## AlGe2O6Ta (space group R3, rhombohedral), freestanding sheet, 2 monolayers
mTASK results
remark: doubtful
IP: 5.88 eV

## HfN7NbTi5 (space group Imm2, orthorhombic), substitutional molybdenum impurity at the titanium site (site 5 of 5), 10% Mo doping
DFT-r2SCAN results
remark: doubtful: the cells may differ in a second way, such as a distortion that only some of them made, so their differences needn't come from the stated change
electronic density of states near the Fermi level (within about 0.4 eV): 0.398 states/eV per atom

## MgHf5Ir6 (space group Immm), (001) surface, 6.5 Å film
HSEsol results
remark: doubtful: it includes the strain energy of another functional's geometry
E_surf: 2.46 J m⁻²

## Al3AsBP3 (space group Pmm2, orthorhombic), substitutional tin impurity at the phosphorus site (next to 2 Al and 2 B), on 1 of 12 sublattice sites
DFT-PBEsol results
remark: doubtful: the moment doesn't fit the electron count, so bands are partly filled on this k-mesh
net spin magnetic moment per cell: 0.532 Bohr magnetons
largest local magnetic moment (spin contribution): 0.062 Bohr magnetons

## ordered Si0.5Ge2.5N4 (space group Pm, monoclinic), neutral germanium monovacancy (site 3 of 5), calculated in a cell of 28 atoms
TASK results
net spin magnetic moment per cell: 3.999 Bohr magnetons
largest local magnetic moment (spin contribution): 0.699 Bohr magnetons

## Ga5Sr (space group P6/mmm, hexagonal), (11-20) surface, 11.4 Å thick film
DFT-HSE06 results
remark: doubtful: it includes the strain energy of another functional's geometry
E_surf: 0.67 J m⁻²

## As4In6NP (space group C2, monoclinic)
HISS results
calculated widest gap in the density of states around E_F: 0.504 eV
calculated HOMO-LUMO gap: 0.504 eV

## Au2Ga2Sb (space group P63/mmc), (0001) surface, 19.2 Å film
DFT (LDA) results
WF: 4.44 eV

## C2CuNZr4 (space group R-3m, rhombohedral)
DFT-HSE06 results
electronic density of states near the Fermi level (within about 0.2 eV): 0.401 states/eV per atom

## CoCs2FS2 (space group P-3m1, trigonal), substitutional barium impurity at the cesium site, on 1 of 8 sublattice sites
DFT-PBEsol results
net spin magnetic moment per cell: 0.999 Bohr magnetons
largest local magnetic moment (spin contribution): 0.536 Bohr magnetons

## BeS2Zn (space group I-42d, tetragonal)
DFT-PBEsol results
bulk modulus B: 88 GPa

## Al2BAs3, (010) film, about 11 Å thick (on the ordered crystal's own axes), with Sb for the outermost As
DFT-PBEsol results
average nearest-neighbor distance ⟨d_NN⟩: 2.256 Å
vertical distance between the top and bottom atoms: 10.14 Å
substituent–host nearest-neighbor distance in the film: 2.334 Å